| Compound | Space group | Case | Theory | Remark | Result |
|---|---|---|---|---|---|
| a shorted capacitor of wurtzite Al0.67Sc0.33N (0001) between Mo(110) electrodes | - | 8 cation planes thick, ordered alloy with zigzag chains of the rarer cation, bcc Mo strained to fit the film, abrupt single-domain model, with 1/3 N added for each outermost cation at its top interface, polarized toward the top interface, at the interface that the polarization points away from | r²SCAN+rVV10 | not checked against measurements | areal density of N(film)–Mo(electrode) contacts 19.3 per nm²; shortest distance from a film nitrogen atom to an electrode molybdenum atom 2.07 Å; mean interfacial bond length between film N and electrode Mo 2.33 Å; areal density of Al(film)–Mo(electrode) contacts 13.3 per nm²; shortest distance from a film aluminum atom to an electrode molybdenum atom 2.66 Å; mean interfacial bond length between film Al and electrode Mo 2.92 Å |
| amorphous 3:1:1 indium-gallium-zinc oxide | - | O atom (bonded to 4 In; 2.96 Å from the defect) at interstitial H (charge +1; as a hydroxyl; nearest metals In at 2.5 Å, Ga at 2.6 Å, Zn at 2.6 Å, In at 2.6 Å and In at 2.7 Å) | DFT-r2SCAN | not checked against measurements; a learned potential made the glass; without the cell's charged background, about 0.2 eV higher per unit of positive charge; with the core hole its sign may differ | initial-state ΔBE(O 1s) vs. the O mean in the defect-free film 0.13 eV; initial-state oxygen 1s core-electron binding energy minus that of the same atom without the defect 0.02 eV |
| indium phosphide | - | Pt substitutional on In (PtIn), lowest-energy structure taken separately for each charge | DFT-r2SCAN | the spin is unsure | E(+/0) - E_VBM 0.20 eV; ∂(ε(+1/0) − E_VBM)/∂P -3 meV/GPa; shift per unit pressure of the (+1/0) trap depth measured from the conduction band edge, E_C − E_T 89 meV/GPa |
| monoclinic HfO2 | P21/c | Ba on Hf's site next to Ta on Hf's site, charge 0, spin 1/2, about C1 symmetry, nucleus: Hf with 7 O at 2.00 to 2.77 Å, 2.77 Å from the atom with the most spin | DFT-HSE06 | this charge is never the stable one | ∫(ρ↑ − ρ↓) dV over the atom's Voronoi cell -0.010 electrons; p-orbital spin population in the atom's PAW sphere -0.001 electrons; d-orbital spin population in the atom's PAW sphere -0.009 electrons |
| aqueous species Cu(C3H4N2)2(OH)(H2O)2⁺ | - | square pyramidal, doublet, ligand bound by 2 ring N, protonated at ring N ×2; ligand, in any protonation state: pyrazole | B3LYP-D4/C-PCM with no outer waters | - | bond distance d(O–H) for the H with the most positive atomic charge 0.972 Å; zero-point energy correction 546.0 kJ/mol; co-ordination number of the copper centre 5 |
| In-Zn-O in the amorphous phase (In:Zn at. ratio 2:1) | - | Zn atom (neighbours O at 1.99, 2.06, 2.08, 2.10 and 2.27 Å; nearest metal In at 2.82 Å), defect-free, melt-quenched sample 4 | DFT-r2SCAN | not checked against measurements; a learned potential made the glass | initial-state ΔBE(Zn 1s) vs. the Zn mean in the defect-free film -0.19 eV |
| monoclinic (P21/c) HfO2 with N on 1.56% of the anion sites and H on 1.56% of the anion sites | - | stress-free, Hf32O62NH cell | DFT-HSE06 | not checked against measurements | shortest cell edge in the pseudocubic setting 5.130 Å; middle pseudocubic lattice parameter 5.171 Å; longest pseudocubic lattice parameter 5.302 Å |
| gas-phase abstraction Ru(p-cymene)(1,3-cyclohexadiene) + CH3 → Ru(cyclo[C(CH(CH2)(CH3))CHCHC(CH3)CHCH])(1,3-cyclohexadiene) + CH4 | - | chd: 1,3-cyclohexadiene, cymene: p-cymene | r²SCAN-D4//ωB97X-D3(BJ) | the same calculation in ωB97M-V missed its lab check on activation energies | ΔH‡ (298 K, doublet path, vs. separated reactants) 38.4 kJ/mol |
| gallium nitride | - | complex formed by an In substitutional on Ga and a Mn substitutional on Ga (InGa–MnGa), charge +1, spin 3/2, about C1 symmetry, nucleus: Ga with 4 N at 1.93 to 2.00 Å, 3.15 Å from the atom with the most spin | r²SCAN on HSE06 geometries | - | nuclear quadrupole coupling constant (NQCC) of gallium-69 15.5 MHz; ∫(ρ↑ − ρ↓) dV over the atom's Voronoi cell 0.007 electrons |
| MgO(100) with each replaced O exchanged for 2 F, 11.4 per nm², starting from the bare surface | - | recoil ejection of Mg from the surface, PKA: Mg with 5 Mg–F bonds to the surface, depth from topmost atom: 0.45 Å, E_PKA = 15.9 eV, direction: outward normal, cell: 1.41 nm², temperature: 0 K, one trajectory | r²SCAN molecular dynamics | - | restoring force on the magnesium atom at t = 4.84 fs 2.12 eV/Å; restoring force on the magnesium atom at t = 9.85 fs 4.14 eV/Å; restoring force on the magnesium atom at t = 14.33 fs 5.63 eV/Å; restoring force on the magnesium atom at t = 20.39 fs 5.25 eV/Å; restoring force on the magnesium atom at t = 27.55 fs 3.89 eV/Å; restoring force on the magnesium atom at t = 34.56 fs 2.66 eV/Å |
| bare 4H-SiC(11-20) | - | recoil ejection of Si from the surface, T = 0 K, cell area A = 1.07 nm², outward recoil ⊥ surface, Si bound to 3 substrate C atoms, height −0.23 Å relative to the topmost atom | DFT-r2SCAN | not checked against measurements | frozen-geometry removal energy E_rem of neutral Si 10.95 eV |
| rutile cell of 16 TiO2 formula units with 1 Ti replaced with La and 1 Li inserted interstitially | - | lowest-energy configuration found, relaxed to zero stress, space group P1, ideal rutile axes with a ≤ b, single domain at 0 K and constant strain | r²SCAN+rVV10 with PBEsol's Born charges and ε∞ | this method missed its lab check; the rutile cell is partly reconstructed; the rutile cell can't hold a distortion that may lower it; undoped rutile TiO2 comes out much too soft | average static dielectric constant 132; static relative permittivity along the a axis 105; b-axis static dielectric constant 90.3; static k value in the c direction 202 |
| Pca2₁ Hf0.75Zr0.25O2 with 6.25% Ca on cation sites, compensated by vacancies on 3.12% of O sites | - | 0 GPa, Hf23Zr7Ca2O62 quasirandom supercell, single configuration | DFT-PBEsol | not checked against measurements | cell length a 5.244 Å; lattice constant b 5.029 Å; c-axis lattice constant 5.089 Å |
| Nb substituting for one Ru atom at a depth of 4.6 Å in Ru(10-10) | - | - | rev-vdW-DF2 | - | height h of Nb above the top atoms of the bare surface -4.57 Å; Nb off-centering distance 0.02 Å; r(Nb–nearest Ru) 2.68 Å; net Bader charge of Nb 1.19 e; maximal displacement magnitude among host atoms 0.05 Å |
| ZB ZnO containing tin dopants on 2.08% of cation sites and compensating cation vacancies at a site fraction of 2.08% | - | 0 GPa, Zn46SnO48 quasirandom supercell, single configuration | r²SCAN+rVV10 | - | unit-cell volume per cation site 23.53 Å³ |
| bare bixbyite In2O3(111) | - | surface O atom (bonded to 2 In, and to Ti of the adsorbate; 0.1 Å below the adsorbate-free surface's top heavy atom) beside reacted TiCl4 (split into Cl3Ti (on In and O) and Cl (on In)), coverage 0.56 per nm² | r²SCAN ΔSCF on r²SCAN+rVV10 geometries | its lab check passed, but had no case like this; other products may be lower | binding energy E_b of the oxygen 1s level with respect to the vacuum level of the surface without adsorbates (calibrated to one measured line) 535.57 eV; O 1s binding energy shift relative to the substrate peak 0.63 eV; initial-state contribution to the O 1s core-level shift relative to the substrate peak 0.61 eV; relaxation contribution to the O 1s chemical shift with respect to the substrate peak 0.02 eV |
| gaseous ScCl3(NMe3)⁻ | - | doublet, anion of: trichloro(trimethylamine)scandium | ωB97X-D3(BJ) | - | distance from the Sc centre to the nearest ligand Cl atom 2.435 Å; center-to-ligand d_max(Sc–Cl) 2.473 Å; Sc–N distance 2.418 Å; minimum Cl-Sc-Cl angle 113 degrees; largest ∠Cl–Sc–Cl 128 degrees; smallest angle between Sc–Cl and Sc–N bonds at the same Sc atom 87 degrees |
| bare Pd(111) slab | - | C atom (in C2H6N; bonded to 3 H and N; one of 2 alike) of the adsorbed product of the step Ti(NMe2)4 → Ti(NMe2)3* + NMe2*, areal coverage of 0.95 per square nanometer | r²SCAN ΔSCF on r²SCAN+rVV10 geometries | its lab check passed, but had no case like this; the product may have lower forms | BE(C 1s) relative to the Fermi edge with single-line experimental calibration 285.00 eV |
| interstitial O in amorphous In-Ga-Zn oxide (In:Ga:Zn = 1:3:2) | - | at a site where it rests at charge 0 as a peroxide ion, with O bonded to Ga at 1.94 Å, Ga at 2.12 Å, and O bonded to Zn at 2.02 Å, Ga at 2.16 Å, Zn at 2.19 Å, Fermi level at the conduction band minimum, against ½O2 | DFT-HSE06 | a learned potential made the glass; not checked against measurements, and a related check on crystals missed; a single hole may be bound too weakly; one site in one model; a lower form of another sort isn't counted | E_form, charge state -1 -0.48 eV |
| aqueous oxidation of the Si-H bond of Si-H on the dimer of a nine-atom cage cut from Si(100) and capped with H (a cluster model of silicon) by H2O2 with NH3 | - | 3 additional explicit water molecules, 1 M preassociated etchant, stepwise oxidation | ωB97M-V/SMD//B3LYP-D4 | this method missed its lab check | reactant complex (RC) electronic energy relative to infinitely separated reactants -29.3 kJ/mol; TS1 electronic energy relative to the free reactants (Si-O bond forms) -0.2 kJ/mol; electronic energy of the adduct intermediate relative to the separated reactants -12.8 kJ/mol; electronic energy of the post-reaction complex with respect to the separated reactants -443.8 kJ/mol |
| palladium monosilicide | Pnma | freestanding 0.56 nm (100) film, 8-atomic-layer slab, Si-terminated on both sides, unrelaxed spacing of 0.97 Å to the subsurface Pd layer | DFT-r2SCAN | - | DOS at E_F 0.485 states/(eV atom) |
| hydroxylated monoclinic ZrO2(001) (bridging OH density 7.5 nm⁻²) | - | gain peak (mostly the O-H stretch of hydrogen-bonded OH bonded to two Zr; the higher in wavenumber of 2 such) in the infrared difference spectrum (after less before, reacting groups only, field normal to the surface, 20 cm-1 line width) of the step O-H* + SiMe3(NMe2) → O-SiMe3* + HNMe2, cell area 1.1 nm² | r²SCAN+rVV10 | not checked against measurements; the product may have lower forms | IR intensity increase ΔI per cell, as one line of the same peak height 1.6 km/mol |
| aluminum nitride | - | complex formed by a Zn substitutional on Al and a N-site vacancy (ZnAl–VN), charge -1, spin 1/2, about Cs symmetry, nucleus: Al with 3 N at 1.90 to 1.94 Å, 3.11 Å from the atom with the most spin, mean of 2 alike | PBEsol on HSE06 geometries | the isotropic part lacks core polarization | ²⁷Al Fermi contact coupling A_iso 148 MHz; ²⁷Al anisotropic hyperfine constant b (A∥ = a + 2b) 13.8 MHz |
| bare Rh(111) | - | ordered monolayer of the phosphonic acid C12H27O3P (R-PO(OH)2 → RPO3* + H2, R = dodecyl), 3.22 molecules per nm², 1 per cell | r²SCAN+rVV10 on rev-vdW-DF2 geometries | not checked against measurements | SAM formation energy per molecule vs the unfunctionalized surface and gas-phase precursor (negative if exothermic) -1.96 eV; work function Φ of the uncoated substrate 5.26 eV |
| gold | - | vacancy-assisted diffusion of substitutional Mg on Au sites, path: the lowest for long-range travel | DFT-r2SCAN | a rival form or path lies close; the same calculation in PBEsol missed its lab check | lowest eigenvalue of the saddle-point elastic dipole tensor relative to the orientation-averaged ground state (positive for lattice expansion) 1.3 eV; middle eigenvalue of ΔP = P_saddle − ⟨P_ground state⟩, with ⟨ ⟩ the average over orientations (positive for lattice expansion) 1.9 eV; ΔP_max, largest principal elastic dipole of the transition state after subtracting the orientation-averaged ground-state dipole (positive for dilatation of the crystal) 6.3 eV |
| In diffusion along the coincidence interface of Rh(111) with Al-terminated α-Al2O3(0001) | - | matched at 3:1 surface cells, rotated by 30°, Al2O3 strained by -2.2% and -2.2% | RPBE | the same calculation in r2SCAN missed its lab check; an idealized interface; the cell's two interfaces act on each other across the thin layer | activation energy for migration of the In–vacancy pair on Rh sites along [-101] 1.65 eV; activation energy for migration of the In–vacancy pair on Rh sites along [1-21] 1.65 eV |
| a single Pt adatom on Pt(111) with a quarter monolayer of S | - | - | DFT-PBEsol | not checked against measurements; the added element's arrangement is assumed | hopping diffusion barrier E_hop along the lowest-barrier direction 0.603 eV |
| gaseous LaCp2(SH)⁻ | - | doublet, anion of: bis(cyclopentadienyl)(sulfanyl)lanthanum | ωB97X-D3(BJ) | - | highest Hirshfeld spin population on one cyclopentadienyl ligand 0.11; stockholder spin population of the HS ligand 0.01 |
| breaking of the Ga-P bond in a cluster model of GaP, Ga(OH)2(H2O)-PH2, on reaction with H3PO4 in the aqueous phase | - | 6 additional explicit waters, etchant concentration 1 mol/L, via initial coordination of the entering group to the metal | LC-ωPBE-D3(BJ)/SMD//B3LYP-D4 | this method missed its lab check; the change with temperature is unreliable; the metal has fewer neighbors than in many solids, so may react far more easily than its film; the metal may hold too few waters; ωB97M-V's barriers on metals are below measured ones | log10 of the Eyring rate constant per bond (s⁻¹) at 80 °C and 1 M etchant 5.0; log10 of the Eyring rate constant per bond (s⁻¹) at 160 °C and 1 M etchant 6.4 |
| diffusion of the pair of substitutional S and a vacancy on Si sites along the Σ5 (310)[001] symmetric tilt grain boundary in fluorite CoSi2 | - | - | DFT-r2SCAN | not checked against measurements; a lower path may exist | barrier height for diffusive migration along [001] 2.58 eV; barrier height for diffusive migration along [1-30] 3.25 eV; excess migration barrier over bulk for the easiest direction 0.49 eV; migration barrier in the easiest direction minus the bulk's, plus the segregation energy -1.98 eV |
| crystalline ZnSe (F-43m) containing 6.25 Br_Se impurities per hundred Se sites (1.4×10²¹ cm⁻³) | - | periodic dopants in charge state q = 0, undoped lattice parameters from r2SCAN, w/o SOC | LAK on r²SCAN geometries | not checked against measurements | ratio of free-electron concentration to dopant concentration 1 |
| decomposition of surface-bound CCCH2CH2CHO to surface-bound CCCH2CH2CO and hydrogen adatom on Ir(100) | - | - | r²SCAN+rVV10//rev-vdW-DF2 | not checked against measurements | Δ_rE for separately adsorbed species -0.82 eV |